Relaxed structures from a DFT study of these cases:
- a 2-atom Mg cluster on Ru(0001), with a full layer of H in fcc hollows
- a single Mg adatom on Ru(0001), with a full layer of H in fcc hollows
- a 3-atom Mg cluster on Ru(0001), with a full layer of H in fcc hollows
- a 4-atom Mg cluster on Ru(0001), with a full layer of H in fcc hollows
- a 5-atom Mg cluster on Ru(0001), with a full layer of H in fcc hollows
- a 6-atom Mg cluster on Ru(0001), with a full layer of H in fcc hollows

They can include metastable forms and reference structures, such as a clean host or a free molecule. Learned potentials proposed many of the starting structures, and made any amorphous part.

A slab (H16MgRu64, net moment 0.2 μB), relaxed in r2SCAN+rVV10 with the first 32 atoms held:
81
Lattice="10.788 0 0 -5.394 9.3427 0 0 0 25.9" pbc="T T F"
Ru -0.002 1.559 2
Ru 2.695 1.559 2
Ru 5.392 1.559 2
Ru 8.089 1.559 2
Ru -1.35 3.894 2
Ru 1.347 3.894 2
Ru 4.044 3.894 2
Ru 6.741 3.894 2
Ru -2.699 6.23 2
Ru -0.002 6.23 2
Ru 2.695 6.23 2
Ru 5.392 6.23 2
Ru -4.047 8.566 2
Ru -1.35 8.566 2
Ru 1.347 8.566 2
Ru 4.044 8.566 2
Ru 1.347 0.78 4.126
Ru 4.044 0.78 4.126
Ru 6.741 0.78 4.126
Ru 9.438 0.78 4.126
Ru -0.002 3.116 4.126
Ru 2.695 3.116 4.126
Ru 5.392 3.116 4.126
Ru 8.089 3.116 4.126
Ru -1.35 5.452 4.126
Ru 1.347 5.452 4.126
Ru 4.044 5.452 4.126
Ru 6.741 5.452 4.126
Ru -2.699 7.787 4.126
Ru -0.002 7.787 4.126
Ru 2.695 7.787 4.126
Ru 5.392 7.787 4.126
Ru 0 1.559 6.232
Ru 2.696 1.561 6.23
Ru 5.392 1.56 6.23
Ru 8.088 1.56 6.232
Ru -1.35 3.891 6.236
Ru 1.349 3.894 6.23
Ru 4.044 3.894 6.228
Ru 6.739 3.894 6.23
Ru -2.698 6.23 6.224
Ru -0.002 6.23 6.224
Ru 2.697 6.228 6.23
Ru 5.391 6.228 6.23
Ru -4.05 8.567 6.236
Ru -1.35 8.565 6.224
Ru 1.35 8.567 6.236
Ru 4.044 8.564 6.232
Ru 4.044 0.747 8.327
Ru 1.34 0.777 8.344
Ru 6.748 0.777 8.344
Ru 9.438 0.78 8.338
Ru -0.007 3.111 8.344
Ru 8.096 3.111 8.344
Ru -1.35 5.455 8.338
Ru 1.319 5.468 8.328
Ru 6.77 5.468 8.328
Ru -2.695 7.785 8.339
Ru -0.004 7.785 8.338
Ru 2.697 7.795 8.344
Ru 5.392 7.795 8.344
Ru 2.656 3.093 8.371
Ru 5.432 3.093 8.371
Ru 4.044 5.497 8.371
H -1.35 2.344 9.384
H 1.357 2.343 9.414
H 4.044 2.269 9.362
H 6.731 2.343 9.414
H -2.689 4.68 9.378
H -0.011 4.68 9.378
H 2.636 4.707 9.362
H 5.452 4.707 9.362
H -4.036 7.013 9.378
H -1.35 7.008 9.377
H 1.336 7.013 9.378
H 4.044 6.997 9.414
H -5.389 9.341 9.384
H -2.697 9.332 9.378
H -0.003 9.332 9.378
H 2.69 9.341 9.384
Mg 4.044 3.894 10.562

A slab (H16MgRu64, net moment 0.1 μB), relaxed in RPBE with the first 32 atoms held:
81
Lattice="10.788 0 0 -5.394 9.3427 0 0 0 25.9" pbc="T T F"
Ru -0.002 1.559 2
Ru 2.695 1.559 2
Ru 5.392 1.559 2
Ru 8.089 1.559 2
Ru -1.35 3.894 2
Ru 1.347 3.894 2
Ru 4.044 3.894 2
Ru 6.741 3.894 2
Ru -2.699 6.23 2
Ru -0.002 6.23 2
Ru 2.695 6.23 2
Ru 5.392 6.23 2
Ru -4.047 8.566 2
Ru -1.35 8.566 2
Ru 1.347 8.566 2
Ru 4.044 8.566 2
Ru 1.347 0.78 4.126
Ru 4.044 0.78 4.126
Ru 6.741 0.78 4.126
Ru 9.438 0.78 4.126
Ru -0.002 3.116 4.126
Ru 2.695 3.116 4.126
Ru 5.392 3.116 4.126
Ru 8.089 3.116 4.126
Ru -1.35 5.452 4.126
Ru 1.347 5.452 4.126
Ru 4.044 5.452 4.126
Ru 6.741 5.452 4.126
Ru -2.699 7.787 4.126
Ru -0.002 7.787 4.126
Ru 2.695 7.787 4.126
Ru 5.392 7.787 4.126
Ru 0 1.56 6.279
Ru 2.696 1.563 6.279
Ru 5.392 1.563 6.279
Ru 8.088 1.56 6.279
Ru -1.351 3.892 6.284
Ru 1.351 3.893 6.279
Ru 4.044 3.895 6.269
Ru 6.737 3.893 6.279
Ru -2.698 6.231 6.269
Ru -0.003 6.231 6.269
Ru 2.699 6.228 6.28
Ru 5.389 6.228 6.28
Ru -4.05 8.567 6.284
Ru -1.35 8.565 6.269
Ru 1.349 8.567 6.284
Ru 4.043 8.564 6.279
Ru 1.339 0.776 8.437
Ru 4.044 0.754 8.415
Ru 6.748 0.776 8.437
Ru 9.438 0.78 8.431
Ru -0.009 3.111 8.437
Ru 8.096 3.111 8.437
Ru -1.35 5.455 8.434
Ru 1.324 5.465 8.415
Ru 6.764 5.465 8.415
Ru -2.696 7.786 8.433
Ru -0.005 7.785 8.433
Ru 2.696 7.796 8.438
Ru 5.392 7.796 8.437
Ru 2.663 3.097 8.475
Ru 5.425 3.097 8.475
Ru 4.043 5.489 8.476
H 0.002 0 9.496
H 8.085 0 9.496
H 4.044 2.248 9.495
H -1.351 2.342 9.496
H 1.357 2.343 9.525
H 6.73 2.343 9.525
H -2.687 4.68 9.486
H -0.014 4.68 9.486
H 2.618 4.718 9.495
H 5.47 4.718 9.495
H -4.035 7.015 9.486
H -1.35 7.009 9.491
H 1.335 7.016 9.486
H 4.044 6.997 9.525
H -2.699 9.331 9.486
H -0.002 9.331 9.486
Mg 4.044 3.893 10.747

A slab (H16MgRu64), relaxed in PBEsol with the first 32 atoms held:
81
Lattice="10.788 0 0 -5.394 9.3427 0 0 0 25.9" pbc="T T F"
Ru -0.002 1.559 2
Ru 2.695 1.559 2
Ru 5.392 1.559 2
Ru 8.089 1.559 2
Ru -1.35 3.894 2
Ru 1.347 3.894 2
Ru 4.044 3.894 2
Ru 6.741 3.894 2
Ru -2.699 6.23 2
Ru -0.002 6.23 2
Ru 2.695 6.23 2
Ru 5.392 6.23 2
Ru -4.047 8.566 2
Ru -1.35 8.566 2
Ru 1.347 8.566 2
Ru 4.044 8.566 2
Ru 1.347 0.78 4.126
Ru 4.044 0.78 4.126
Ru 6.741 0.78 4.126
Ru 9.438 0.78 4.126
Ru -0.002 3.116 4.126
Ru 2.695 3.116 4.126
Ru 5.392 3.116 4.126
Ru 8.089 3.116 4.126
Ru -1.35 5.452 4.126
Ru 1.347 5.452 4.126
Ru 4.044 5.452 4.126
Ru 6.741 5.452 4.126
Ru -2.699 7.787 4.126
Ru -0.002 7.787 4.126
Ru 2.695 7.787 4.126
Ru 5.392 7.787 4.126
Ru 0 1.56 6.224
Ru 2.695 1.561 6.223
Ru 5.392 1.561 6.223
Ru 8.088 1.56 6.224
Ru -1.351 3.891 6.227
Ru 1.348 3.893 6.223
Ru 4.043 3.895 6.223
Ru 6.739 3.894 6.223
Ru -2.698 6.231 6.215
Ru -0.003 6.231 6.215
Ru 2.697 6.229 6.223
Ru 5.39 6.229 6.223
Ru -4.051 8.568 6.227
Ru -1.35 8.565 6.215
Ru 1.35 8.568 6.227
Ru 4.043 8.564 6.224
Ru 4.043 0.746 8.312
Ru 1.339 0.777 8.331
Ru 6.748 0.777 8.331
Ru 9.438 0.78 8.324
Ru -0.009 3.111 8.331
Ru 8.096 3.111 8.331
Ru -1.351 5.455 8.324
Ru 1.317 5.469 8.311
Ru 6.77 5.469 8.312
Ru -2.696 7.786 8.323
Ru -0.005 7.786 8.324
Ru 2.696 7.796 8.331
Ru 5.391 7.795 8.331
Ru 2.655 3.093 8.359
Ru 5.432 3.093 8.359
Ru 4.043 5.498 8.359
H 4.044 2.253 9.341
H 2.622 4.715 9.341
H 5.465 4.715 9.341
H 0.002 -0.001 9.37
H 8.085 -0.001 9.37
H -1.351 2.342 9.37
H 1.351 2.34 9.4
H 6.736 2.34 9.4
H -2.689 4.68 9.362
H -0.012 4.68 9.362
H -4.037 7.014 9.362
H -1.351 7.009 9.361
H 1.336 7.014 9.362
H 4.043 7.004 9.4
H -2.698 9.333 9.362
H -0.003 9.333 9.362
Mg 4.043 3.894 10.539

A slab (H16Mg2Ru64, net moment 0.6 μB), relaxed in r2SCAN+rVV10 with the first 32 atoms held:
82
Lattice="10.788 0 0 -5.394 9.3427 0 0 0 25.9" pbc="T T F"
Ru -0.002 1.559 2
Ru 2.695 1.559 2
Ru 5.392 1.559 2
Ru 8.089 1.559 2
Ru -1.35 3.894 2
Ru 1.347 3.894 2
Ru 4.044 3.894 2
Ru 6.741 3.894 2
Ru -2.699 6.23 2
Ru -0.002 6.23 2
Ru 2.695 6.23 2
Ru 5.392 6.23 2
Ru -4.047 8.566 2
Ru -1.35 8.566 2
Ru 1.347 8.566 2
Ru 4.044 8.566 2
Ru 1.347 0.78 4.126
Ru 4.044 0.78 4.126
Ru 6.741 0.78 4.126
Ru 9.438 0.78 4.126
Ru -0.002 3.116 4.126
Ru 2.695 3.116 4.126
Ru 5.392 3.116 4.126
Ru 8.089 3.116 4.126
Ru -1.35 5.452 4.126
Ru 1.347 5.452 4.126
Ru 4.044 5.452 4.126
Ru 6.741 5.452 4.126
Ru -2.699 7.787 4.126
Ru -0.002 7.787 4.126
Ru 2.695 7.787 4.126
Ru 5.392 7.787 4.126
Ru -0.002 1.559 6.227
Ru 2.696 1.559 6.227
Ru 5.394 1.558 6.237
Ru 8.088 1.558 6.237
Ru -1.35 3.896 6.234
Ru 1.347 3.899 6.229
Ru 4.044 3.896 6.233
Ru 6.741 3.897 6.23
Ru -2.696 6.228 6.228
Ru 0 6.228 6.228
Ru 2.694 6.228 6.229
Ru 5.39 6.228 6.228
Ru -4.047 8.566 6.231
Ru -1.351 8.563 6.215
Ru 1.347 8.563 6.234
Ru 4.045 8.563 6.215
Ru 1.347 0.783 8.34
Ru 4.042 0.782 8.335
Ru 6.741 0.793 8.345
Ru 9.44 0.782 8.335
Ru 0 3.092 8.333
Ru 2.694 3.092 8.333
Ru 5.403 3.111 8.34
Ru 8.079 3.111 8.34
Ru 6.741 5.442 8.339
Ru -2.719 7.804 8.328
Ru 5.413 7.804 8.328
Ru -1.375 5.435 8.38
Ru 1.347 5.429 8.369
Ru 4.069 5.435 8.38
Ru -0.014 7.821 8.357
Ru 2.708 7.821 8.357
H 0.009 0.004 9.378
H 2.684 0.004 9.378
H 1.347 2.331 9.387
H 4.039 2.322 9.373
H 6.741 2.331 9.394
H 9.442 2.321 9.373
H -0.062 4.61 9.385
H 2.756 4.61 9.385
H -2.68 4.69 9.41
H 5.374 4.69 9.411
H -4.047 7.026 9.374
H -1.392 7.03 9.384
H 4.086 7.03 9.384
H 1.347 7.162 9.371
H -0.009 9.327 9.4
H 2.703 9.328 9.4
Mg -0.09 6.207 10.703
Mg 2.784 6.207 10.703

A slab (H16Mg2Ru64, net moment 0.6 μB), relaxed in r2SCAN+rVV10 with the first 32 atoms held:
82
Lattice="10.788 0 0 -5.394 9.3427 0 0 0 25.9" pbc="T T F"
Ru -0.002 1.559 2
Ru 2.695 1.559 2
Ru 5.392 1.559 2
Ru 8.089 1.559 2
Ru -1.35 3.894 2
Ru 1.347 3.894 2
Ru 4.044 3.894 2
Ru 6.741 3.894 2
Ru -2.699 6.23 2
Ru -0.002 6.23 2
Ru 2.695 6.23 2
Ru 5.392 6.23 2
Ru -4.047 8.566 2
Ru -1.35 8.566 2
Ru 1.347 8.566 2
Ru 4.044 8.566 2
Ru 1.347 0.78 4.126
Ru 4.044 0.78 4.126
Ru 6.741 0.78 4.126
Ru 9.438 0.78 4.126
Ru -0.002 3.116 4.126
Ru 2.695 3.116 4.126
Ru 5.392 3.116 4.126
Ru 8.089 3.116 4.126
Ru -1.35 5.452 4.126
Ru 1.347 5.452 4.126
Ru 4.044 5.452 4.126
Ru 6.741 5.452 4.126
Ru -2.699 7.787 4.126
Ru -0.002 7.787 4.126
Ru 2.695 7.787 4.126
Ru 5.392 7.787 4.126
Ru 0.001 1.558 6.228
Ru 2.694 1.558 6.234
Ru 5.391 1.559 6.227
Ru 8.089 1.559 6.231
Ru -1.35 3.898 6.228
Ru 1.344 3.893 6.23
Ru 4.043 3.897 6.237
Ru 6.744 3.896 6.215
Ru -2.697 6.233 6.228
Ru -0.003 6.229 6.234
Ru 2.697 6.229 6.237
Ru 5.395 6.232 6.234
Ru -4.044 8.565 6.228
Ru -1.354 8.563 6.229
Ru 1.347 8.565 6.227
Ru 4.046 8.568 6.215
Ru 4.065 0.792 8.333
Ru 6.739 0.779 8.34
Ru 9.412 0.79 8.328
Ru 0.006 3.121 8.339
Ru 2.694 3.127 8.34
Ru 5.392 3.113 8.335
Ru 8.085 3.089 8.328
Ru 1.356 5.445 8.34
Ru 4.032 5.445 8.345
Ru 0.018 7.8 8.333
Ru 2.692 7.788 8.335
Ru 1.348 0.811 8.38
Ru -1.323 5.438 8.38
Ru 6.717 5.425 8.358
Ru -2.679 7.799 8.367
Ru 5.357 7.781 8.358
H 5.398 0.005 9.387
H 8.082 0.01 9.378
H 10.746 0.027 9.383
H 2.72 0.084 9.384
H 1.341 2.314 9.411
H 4.059 2.342 9.374
H 6.744 2.327 9.378
H 9.423 2.329 9.375
H 8.091 4.625 9.383
H -0.026 4.681 9.411
H 2.701 4.677 9.394
H 5.411 4.674 9.4
H 6.606 6.931 9.373
H -1.267 6.989 9.384
H 1.358 7.02 9.374
H 4.054 7.024 9.4
Mg -2.634 6.165 10.699
Mg -4.071 8.656 10.699

A slab (H16Mg2Ru64), relaxed in RPBE with the first 32 atoms held:
82
Lattice="10.788 0 0 -5.394 9.3427 0 0 0 25.9" pbc="T T F"
Ru -0.002 1.559 2
Ru 2.695 1.559 2
Ru 5.392 1.559 2
Ru 8.089 1.559 2
Ru -1.35 3.894 2
Ru 1.347 3.894 2
Ru 4.044 3.894 2
Ru 6.741 3.894 2
Ru -2.699 6.23 2
Ru -0.002 6.23 2
Ru 2.695 6.23 2
Ru 5.392 6.23 2
Ru -4.047 8.566 2
Ru -1.35 8.566 2
Ru 1.347 8.566 2
Ru 4.044 8.566 2
Ru 1.347 0.78 4.126
Ru 4.044 0.78 4.126
Ru 6.741 0.78 4.126
Ru 9.438 0.78 4.126
Ru -0.002 3.116 4.126
Ru 2.695 3.116 4.126
Ru 5.392 3.116 4.126
Ru 8.089 3.116 4.126
Ru -1.35 5.452 4.126
Ru 1.347 5.452 4.126
Ru 4.044 5.452 4.126
Ru 6.741 5.452 4.126
Ru -2.699 7.787 4.126
Ru -0.002 7.787 4.126
Ru 2.695 7.787 4.126
Ru 5.392 7.787 4.126
Ru 0.003 1.556 6.277
Ru 2.692 1.557 6.284
Ru 5.392 1.559 6.273
Ru 8.091 1.56 6.28
Ru -1.35 3.9 6.277
Ru 1.345 3.893 6.277
Ru 4.043 3.896 6.285
Ru 6.744 3.896 6.26
Ru -2.697 6.231 6.271
Ru -0.005 6.228 6.284
Ru 2.696 6.229 6.285
Ru 5.397 6.233 6.29
Ru -4.045 8.567 6.271
Ru -1.355 8.563 6.276
Ru 1.347 8.565 6.273
Ru 4.047 8.567 6.26
Ru 4.06 0.788 8.426
Ru 6.74 0.78 8.436
Ru 9.42 0.785 8.422
Ru 0.007 3.121 8.429
Ru 2.695 3.126 8.435
Ru 5.392 3.114 8.427
Ru 8.084 3.098 8.421
Ru 1.355 5.446 8.435
Ru 4.03 5.444 8.439
Ru -2.681 7.797 8.429
Ru 0.013 7.797 8.426
Ru 2.693 7.789 8.427
Ru 1.349 0.8 8.498
Ru -1.333 5.444 8.498
Ru 6.727 5.432 8.458
Ru 5.369 7.785 8.458
H 5.401 0.007 9.496
H 8.081 0.01 9.489
H 10.745 0.032 9.527
H 2.728 0.081 9.515
H 1.344 2.314 9.526
H 4.06 2.343 9.483
H 6.744 2.326 9.489
H 9.422 2.328 9.479
H 8.094 4.622 9.527
H -0.023 4.683 9.525
H 2.698 4.675 9.507
H 5.41 4.673 9.506
H 6.586 6.919 9.51
H -1.266 6.998 9.515
H 1.36 7.02 9.483
H 4.053 7.024 9.506
Mg -2.638 6.175 10.928
Mg -4.063 8.645 10.928

A slab (H16Mg2Ru64), relaxed in PBEsol with the first 32 atoms held:
82
Lattice="10.788 0 0 -5.394 9.3427 0 0 0 25.9" pbc="T T F"
Ru -0.002 1.559 2
Ru 2.695 1.559 2
Ru 5.392 1.559 2
Ru 8.089 1.559 2
Ru -1.35 3.894 2
Ru 1.347 3.894 2
Ru 4.044 3.894 2
Ru 6.741 3.894 2
Ru -2.699 6.23 2
Ru -0.002 6.23 2
Ru 2.695 6.23 2
Ru 5.392 6.23 2
Ru -4.047 8.566 2
Ru -1.35 8.566 2
Ru 1.347 8.566 2
Ru 4.044 8.566 2
Ru 1.347 0.78 4.126
Ru 4.044 0.78 4.126
Ru 6.741 0.78 4.126
Ru 9.438 0.78 4.126
Ru -0.002 3.116 4.126
Ru 2.695 3.116 4.126
Ru 5.392 3.116 4.126
Ru 8.089 3.116 4.126
Ru -1.35 5.452 4.126
Ru 1.347 5.452 4.126
Ru 4.044 5.452 4.126
Ru 6.741 5.452 4.126
Ru -2.699 7.787 4.126
Ru -0.002 7.787 4.126
Ru 2.695 7.787 4.126
Ru 5.392 7.787 4.126
Ru 0.001 1.558 6.222
Ru 2.695 1.559 6.226
Ru 5.392 1.56 6.217
Ru 8.09 1.559 6.219
Ru -1.35 3.897 6.222
Ru 1.345 3.893 6.223
Ru 4.043 3.896 6.228
Ru 6.743 3.894 6.208
Ru -2.697 6.234 6.222
Ru -0.002 6.229 6.226
Ru 2.697 6.229 6.228
Ru 5.395 6.231 6.228
Ru -4.044 8.565 6.222
Ru -1.355 8.563 6.223
Ru 1.347 8.566 6.217
Ru 4.045 8.568 6.208
Ru 4.063 0.79 8.321
Ru 6.74 0.78 8.324
Ru 9.414 0.789 8.316
Ru 0.007 3.121 8.329
Ru 2.694 3.127 8.329
Ru 5.392 3.114 8.322
Ru 8.085 3.091 8.316
Ru 1.356 5.445 8.33
Ru 4.032 5.444 8.333
Ru 6.721 5.427 8.343
Ru -2.678 7.799 8.348
Ru 0.016 7.799 8.321
Ru 2.693 7.788 8.322
Ru 5.361 7.782 8.343
Ru 1.35 0.806 8.363
Ru -1.327 5.441 8.363
H 5.401 0.007 9.369
H 8.082 0.008 9.363
H 10.734 0.036 9.365
H 2.737 0.085 9.372
H 1.344 2.322 9.394
H 4.058 2.342 9.359
H 6.743 2.328 9.363
H 9.426 2.33 9.36
H 8.093 4.611 9.365
H -0.016 4.679 9.394
H 2.699 4.675 9.38
H 5.404 4.671 9.383
H 6.592 6.923 9.358
H -1.258 7.003 9.373
H 1.358 7.018 9.359
H 4.048 7.02 9.382
Mg -2.645 6.168 10.717
Mg -4.074 8.644 10.717

A slab (H16Mg3Ru64), relaxed in r2SCAN+rVV10 with the first 32 atoms held:
83
Lattice="10.788 0 0 -5.394 9.3427 0 0 0 25.9" pbc="T T F"
Ru -0.002 1.559 2
Ru 2.695 1.559 2
Ru 5.392 1.559 2
Ru 8.089 1.559 2
Ru -1.35 3.894 2
Ru 1.347 3.894 2
Ru 4.044 3.894 2
Ru 6.741 3.894 2
Ru -2.699 6.23 2
Ru -0.002 6.23 2
Ru 2.695 6.23 2
Ru 5.392 6.23 2
Ru -4.047 8.566 2
Ru -1.35 8.566 2
Ru 1.347 8.566 2
Ru 4.044 8.566 2
Ru 1.347 0.78 4.126
Ru 4.044 0.78 4.126
Ru 6.741 0.78 4.126
Ru 9.438 0.78 4.126
Ru -0.002 3.116 4.126
Ru 2.695 3.116 4.126
Ru 5.392 3.116 4.126
Ru 8.089 3.116 4.126
Ru -1.35 5.452 4.126
Ru 1.347 5.452 4.126
Ru 4.044 5.452 4.126
Ru 6.741 5.452 4.126
Ru -2.699 7.787 4.126
Ru -0.002 7.787 4.126
Ru 2.695 7.787 4.126
Ru 5.392 7.787 4.126
Ru -0.004 1.56 6.228
Ru 2.697 1.56 6.228
Ru 5.395 1.557 6.232
Ru 8.087 1.557 6.232
Ru -1.35 3.898 6.232
Ru 1.347 3.893 6.211
Ru 4.043 3.898 6.232
Ru 6.741 3.895 6.227
Ru -2.696 6.229 6.232
Ru -0.002 6.23 6.235
Ru 2.695 6.23 6.235
Ru 5.39 6.229 6.232
Ru -4.047 8.563 6.228
Ru -1.352 8.566 6.211
Ru 1.347 8.566 6.235
Ru 4.045 8.567 6.211
Ru 1.347 0.78 8.335
Ru 4.018 0.793 8.326
Ru 9.464 0.793 8.326
Ru 0 3.087 8.326
Ru 2.694 3.086 8.325
Ru 5.402 3.121 8.337
Ru 8.08 3.121 8.336
Ru 6.741 5.44 8.337
Ru -2.723 7.803 8.326
Ru 5.417 7.803 8.326
Ru 6.741 0.816 8.384
Ru -1.381 5.433 8.385
Ru 1.347 5.427 8.369
Ru 4.075 5.434 8.384
Ru -0.022 7.799 8.369
Ru 2.717 7.799 8.37
H 1.346 7.009 9.327
H 0.005 0.005 9.383
H 2.688 0.006 9.383
H 5.357 0.051 9.378
H 8.124 0.051 9.379
H -1.335 2.329 9.373
H 1.348 2.33 9.383
H 4.029 2.329 9.373
H 6.741 2.314 9.417
H -0.028 4.618 9.379
H 2.72 4.618 9.378
H -2.678 4.684 9.417
H 5.373 4.684 9.417
H -4.047 7.026 9.373
H -1.411 7.014 9.378
H 4.104 7.014 9.379
Mg -0.13 6.157 10.719
Mg 2.821 6.156 10.717
Mg 1.346 8.712 10.718

A slab (H16Mg3Ru64), relaxed in r2SCAN+rVV10 with the first 32 atoms held:
83
Lattice="10.788 0 0 -5.394 9.3427 0 0 0 25.9" pbc="T T F"
Ru -0.002 1.559 2
Ru 2.695 1.559 2
Ru 5.392 1.559 2
Ru 8.089 1.559 2
Ru -1.35 3.894 2
Ru 1.347 3.894 2
Ru 4.044 3.894 2
Ru 6.741 3.894 2
Ru -2.699 6.23 2
Ru -0.002 6.23 2
Ru 2.695 6.23 2
Ru 5.392 6.23 2
Ru -4.047 8.566 2
Ru -1.35 8.566 2
Ru 1.347 8.566 2
Ru 4.044 8.566 2
Ru 1.347 0.78 4.126
Ru 4.044 0.78 4.126
Ru 6.741 0.78 4.126
Ru 9.438 0.78 4.126
Ru -0.002 3.116 4.126
Ru 2.695 3.116 4.126
Ru 5.392 3.116 4.126
Ru 8.089 3.116 4.126
Ru -1.35 5.452 4.126
Ru 1.347 5.452 4.126
Ru 4.044 5.452 4.126
Ru 6.741 5.452 4.126
Ru -2.699 7.787 4.126
Ru -0.002 7.787 4.126
Ru 2.695 7.787 4.126
Ru 5.392 7.787 4.126
Ru 0.002 1.557 6.227
Ru 2.694 1.558 6.226
Ru 5.394 1.562 6.212
Ru 8.089 1.559 6.219
Ru -1.348 3.895 6.234
Ru 1.346 3.893 6.22
Ru 4.044 3.894 6.235
Ru 6.74 3.891 6.223
Ru -2.703 6.234 6.221
Ru -0.002 6.231 6.227
Ru 2.7 6.231 6.235
Ru 5.393 6.232 6.228
Ru -4.049 8.569 6.233
Ru -1.349 8.569 6.23
Ru 1.347 8.566 6.24
Ru 4.045 8.568 6.232
Ru 4.039 0.775 8.336
Ru 9.422 0.786 8.329
Ru -0.022 3.132 8.334
Ru 8.108 3.128 8.328
Ru 6.743 5.427 8.325
Ru -1.346 5.453 8.336
Ru 1.344 5.459 8.331
Ru 4.04 5.463 8.342
Ru 0.004 7.753 8.335
Ru 2.696 7.778 8.344
Ru 1.344 0.797 8.385
Ru 6.771 0.772 8.371
Ru 2.681 3.144 8.369
Ru 5.407 3.146 8.356
Ru -2.67 7.767 8.362
Ru 5.362 7.772 8.378
H 0.032 9.291 9.347
H 8.062 0.022 9.407
H -1.343 2.35 9.384
H 1.322 2.413 9.388
H 4.027 2.441 9.379
H 6.776 2.355 9.397
H 2.697 4.65 9.401
H 5.401 4.649 9.401
H -2.69 4.668 9.378
H -0.017 4.674 9.377
H -1.369 7.018 9.414
H 1.344 7 9.387
H 4.064 7.016 9.421
H 6.742 6.953 9.375
H -2.605 9.322 9.387
H 5.315 9.337 9.379
Mg 5.454 1.466 10.681
Mg -4.077 8.506 10.672
Mg 2.582 1.776 10.846

A slab (H16Mg3Ru64), relaxed in r2SCAN+rVV10 with the first 32 atoms held:
83
Lattice="10.788 0 0 -5.394 9.3427 0 0 0 25.9" pbc="T T F"
Ru -0.002 1.559 2
Ru 2.695 1.559 2
Ru 5.392 1.559 2
Ru 8.089 1.559 2
Ru -1.35 3.894 2
Ru 1.347 3.894 2
Ru 4.044 3.894 2
Ru 6.741 3.894 2
Ru -2.699 6.23 2
Ru -0.002 6.23 2
Ru 2.695 6.23 2
Ru 5.392 6.23 2
Ru -4.047 8.566 2
Ru -1.35 8.566 2
Ru 1.347 8.566 2
Ru 4.044 8.566 2
Ru 1.347 0.78 4.126
Ru 4.044 0.78 4.126
Ru 6.741 0.78 4.126
Ru 9.438 0.78 4.126
Ru -0.002 3.116 4.126
Ru 2.695 3.116 4.126
Ru 5.392 3.116 4.126
Ru 8.089 3.116 4.126
Ru -1.35 5.452 4.126
Ru 1.347 5.452 4.126
Ru 4.044 5.452 4.126
Ru 6.741 5.452 4.126
Ru -2.699 7.787 4.126
Ru -0.002 7.787 4.126
Ru 2.695 7.787 4.126
Ru 5.392 7.787 4.126
Ru -0.001 1.559 6.21
Ru 2.695 1.556 6.229
Ru 5.391 1.559 6.209
Ru 8.089 1.559 6.236
Ru -1.353 3.893 6.232
Ru 1.344 3.896 6.229
Ru 4.046 3.896 6.229
Ru 6.743 3.893 6.232
Ru -2.699 6.23 6.227
Ru -0.001 6.233 6.233
Ru 2.695 6.229 6.211
Ru 5.392 6.233 6.232
Ru -4.05 8.565 6.232
Ru -1.347 8.565 6.232
Ru 1.347 8.566 6.236
Ru 4.044 8.566 6.235
Ru 1.371 0.797 8.326
Ru 4.02 0.797 8.326
Ru 0.025 3.129 8.326
Ru 2.695 3.116 8.335
Ru 5.366 3.128 8.326
Ru 1.348 5.422 8.326
Ru 4.042 5.423 8.326
Ru -1.361 5.458 8.337
Ru 6.752 5.457 8.336
Ru -2.698 7.775 8.336
Ru 6.719 0.793 8.371
Ru 9.459 0.791 8.369
Ru 8.089 3.152 8.386
Ru -0.033 7.77 8.386
Ru 2.696 7.763 8.369
Ru 5.422 7.77 8.387
H 8.088 0.003 9.329
H 0.06 0.003 9.382
H 2.695 0.022 9.371
H 5.33 0.005 9.38
H 1.354 2.341 9.384
H 4.036 2.342 9.384
H -1.315 2.385 9.379
H 6.707 2.389 9.38
H 8.091 4.648 9.419
H 0.014 4.664 9.373
H 2.696 4.665 9.384
H 5.375 4.662 9.371
H -1.328 7.02 9.419
H 1.323 6.954 9.378
H 4.074 6.955 9.382
H 6.716 7.023 9.418
Mg 8.089 1.705 10.717
Mg 1.22 8.49 10.717
Mg 4.168 8.495 10.717
